First-principles data

HfTiSnS₆ [R3], two-dimensional (2D) nanosheet, 1 layer by rVV10 -> energy of cleavage 0.36 J m-2